At the GGA-PBEsol level, BaO$_{4}$I$_{2}$ [No. 68] shows a harmonic mean of the directional hole effective masses of 1.055 m_e and a largest normal-mode wavenumber at the simulation cell's Brillouin-zone center of 718.0 cm⁻¹.

According to optB88-vdW, AuNa$_{4}$IBrCl [No. 10] (remark: doubtful) has a harmonic mean of the directional hole effective masses of 0.760 m_e.

At the optB88-vdW level, Cd$_{2}$Ca$_{3}$Se$_{4}$Te [No. 8] shows a harmonic mean of the directional hole effective masses of 0.392 m_e.

According to r²SCAN, LiBrF$_{2}$ [No. 194] has a harmonic mean of the directional hole effective masses of 0.970 m_e.

According to r²SCAN, ordered MgTe$_{0.75}$S$_{0.25}$ [No. 215] (remark: doubtful) has a harmonic mean of the directional hole effective masses of 0.659 m_e.

According to vdW-DF-C09, ordered Zn$_{2}$AsI$_{0.5}$Br$_{0.5}$ [No. 82] has a harmonic mean of the directional hole effective masses of 0.619 m_e, a largest normal-mode wavenumber at the simulation cell's Brillouin-zone center of 315.0 cm⁻¹ and a Zn$_{2}$AsBr–Zn$_{2}$AsI mixing energy (I-42d endmembers as reference) of 5.651 meV per atom.

At the GGA-PBEsol level, ScGa$_{3}$O$_{6}$ [No. 148] shows a harmonic mean of the directional hole effective masses of 1.832 m_e, a G$_{VRH}$ of 53.11 GPa, an aggregate Young's modulus Y (VRH) of 145.4 GPa, a single-crystal elastic constant C11 of 269.0 GPa and a single-crystal elastic constant C12 of 164.7 GPa.

According to GGA-PBEsol, ZnBeTe$_{2}$ [No. 26] has a harmonic mean of the directional hole effective masses of 0.322 m_e, a G$_{VRH}$ of 30.69 GPa, an aggregate Young's modulus Y (VRH) of 77.60 GPa, a Poisson's ratio (Hill) of 0.264, a longitudinal acoustic velocity (polycrystalline average) of 4.168 km s⁻¹ and a transverse elastic wave velocity in the polycrystal of 2.360 km s⁻¹.